Calculated properties

HfZrO4 (Pc), Mn on Hf's site, polar orthorhombic phase, Hf and Zr in alternate (001) planes, charge -1, spin 2, about C1 symmetry, nucleus: O with 1 Mn at 1.97 Å, 1 Hf at 2.07 Å and 1 Zr at 2.20 Å, 1.97 Å from the atom with the most spin; HSE; ¹⁷O A_iso: 0.23 MHz; uniaxial hyperfine constant b of the oxygen-17 nucleus (A∥ = a + 2b): 2.01 MHz; local spin population from Voronoi analysis: -0.011 electrons; s contribution to the site's PAW-sphere spin magnetisation: -0.001 electrons; atomic p spin population ρ_p (PAW sphere): -0.025 electrons
wurtzite ZnO, complex formed by copper incorporated on the zinc sublattice and magnesium incorporated on the zinc sublattice (Cu_Zn–Mg_Zn), charge 0, spin 1/2, about C1 symmetry, nucleus: O with 1 Mg at 1.95 Å, 1 Cu at 1.97 Å and 2 Zn at 1.97 to 1.98 Å, 1.97 Å from the atom with the most spin; PBEsol on HSE06 geometries; ¹⁷O A_iso: -11.8 MHz; uniaxial hyperfine constant b of the oxygen-17 nucleus (A∥ = a + 2b): -11.6 MHz; ¹⁷O NQCC: 2.79 MHz; local spin population from Voronoi analysis: 0.070 electrons
alpha-Al2O3 (R-3c), complex formed by silicon incorporated on the aluminum sublattice and zirconium incorporated on the aluminum sublattice (Si_Al–Zr_Al), charge +1, spin 1/2, about C1 symmetry, nucleus: O with 3 Al at 1.84 to 1.93 Å and 1 Zr at 2.09 Å, 2.09 Å from the atom with the most spin; HSE (remark: this charge is never the stable one); ¹⁷O A_iso: -1.45 MHz; uniaxial hyperfine constant b of the oxygen-17 nucleus (A∥ = a + 2b): -4.71 MHz; ¹⁷O NQCC: -2.65 MHz; asymmetry parameter of the electric-field-gradient (EFG) tensor: 0.80; local spin population from Voronoi analysis: 0.055 electrons; atomic p spin population ρ_p (PAW sphere): 0.011 electrons
monoclinic HfO2 (P21/c), Al on Hf's site next to Zr on Hf's site, charge 0, spin 1/2, about C1 symmetry, nucleus: O with 1 Al at 1.85 Å and 2 Hf at 2.04 to 2.13 Å, 2.65 Å from the atom with the most spin; HSE (remark: a lower, rearranged state exists); ¹⁷O A_iso: -7.06 MHz; uniaxial hyperfine constant b of the oxygen-17 nucleus (A∥ = a + 2b): -6.12 MHz; ¹⁷O NQCC: -1.12 MHz; asymmetry parameter of the electric-field-gradient (EFG) tensor: 0.44; local spin population from Voronoi analysis: 0.033 electrons; s contribution to the site's PAW-sphere spin magnetisation: 0.001 electrons